First-principles data

CuNi2CoTe8 [P-3m1] by r²SCAN+rVV10 -> shear modulus 26 GPa, Young's modulus 68 GPa
ZnInF3 [Pm-3m] by r2SCAN meta-GGA -> formation energy -2.24 eV per atom
LiGdHg5Cd5Te6Se6 [P1] by r²SCAN+rVV10 (remark: the magnetic order is undecided) -> largest atomic moment 7.01 μB, magnetisation 0.11 T, lead of parallel spins over the best other order 0.0 meV per magnetic atom
Zn3Be8InTe12 [P1] by r²SCANh -> volume 25.0 Å³ per atom
LiCuO [I4/mmm], (110) surface plane by DFT (PBEsol) -> ionization potential 3.90 eV
Ba4Sc3TcO12 [R-3m] by r2SCAN meta-GGA -> density 5.74 g/cm³, energy above competing phases -51 meV/atom, cohesive energy 6.13 eV/atom
SbTeSe4 [P2/m] by r²SCAN+D4 -> net magnetic moment 0.00 μB per atom
MgTi2CN2 [P-3m1] by r2SCAN meta-GGA -> net magnetic moment 0.00 μB per atom